Simulation summary

DD-PBE0 on HSE06 geometries predicts that a Ca_Si center in 4H-silicon carbide (4H polytype, charge -1, spin 1/2, on the quasi-cubic site of Si, about Cs symmetry, nucleus: Si with 4 C at 1.87 to 1.89 Å, 3.21 Å from the atom with the most spin) (remark: rough, as it's sensitive to the k-mesh; the isotropic part lacks core polarization) has a ²⁹Si isotropic hyperfine coupling constant of -5.25 MHz and a ²⁹Si anisotropic HFCC A_aniso (A∥ = A_iso + 2A_aniso) of -0.65 MHz. HSE06 gives the (P_Si–Sn_Si) defect complex in quartz (silica) in No. 154 (charge 0, spin 1/2, about C1 symmetry, nucleus: Si with 4 O at 1.59 to 1.63 Å, 3.34 Å from the atom with the most spin) (remark: the isotropic part lacks core polarization) a ²⁹Si isotropic hyperfine coupling constant of -18.4 MHz and a ²⁹Si anisotropic HFCC A_aniso (A∥ = A_iso + 2A_aniso) of -1.12 MHz. DD-PBE0 on HSE06 geometries gives the (Se_Si–H_i) defect complex in diamond cubic silicon (charge 0, spin 1/2, about C3v symmetry, nucleus: Si with 3 Si at 2.34 to 2.35 Å and 1 Se at 2.45 Å, with the most spin, mean of 3 alike) (remark: the cell is far too small for this state; the isotropic part lacks core polarization) a ²⁹Si isotropic hyperfine coupling constant of -19.2 MHz and a ²⁹Si anisotropic HFCC A_aniso (A∥ = A_iso + 2A_aniso) of -7.62 MHz. r2SCAN on HSE06 geometries gives a Rh_i center in β-silicon nitride (charge 0, spin 1/2, about C1 symmetry, nucleus: Si with 4 N at 1.73 to 1.75 Å, 3.18 Å from the atom with the most spin) (remark: the isotropic part lacks core polarization) a ²⁹Si isotropic hyperfine coupling constant of 2.46 MHz and a ²⁹Si anisotropic HFCC A_aniso (A∥ = A_iso + 2A_aniso) of -0.41 MHz.